Computed values

crystal & symmetry & theory & V/N [Å³/atom] \\
\hline
In2La3 & Immm & hybrid DFT (HSE06) & 32.4 \\
AlB3Sb4 & Cm & DFT (r2SCAN) & 20.8 \\